Simulation summary

Li2HfMoO6 [R3], -1.5% uniaxial strain parallel to [0001] by PBEsol => strain energy 1.574 meV/atom, uniaxial stress σ (positive in tension) -2.938 GPa
AuTe2I [Pmma], [010], [100] shear strain component = +3% by PBEsol => strain energy 0.496 meV/atom, shearing stress 0.174 GPa
Al3PAs2 [Imm2], -1% uniaxial strain parallel to [010] by GFN1-xTB (tight binding) => strain energy 0.603 meV/atom, uniaxial stress σ (positive in tension) -0.906 GPa
VFeP2S6 [C2], (001) in-plane biaxial strain of +2%, no out-of-plane cell relaxation by HSE06 (remark: doubtful: it includes the strain energy of another functional's geometry) => strain energy 4.629 meV/atom